First-principles data

1. monoclinic InScNa2O4 in P2/m, #10: r2SCAN hole mass (along b) 0.76 m_e, hole mass (along a) 3.7 m_e, hole mass (normal to the ab plane) 18 m_e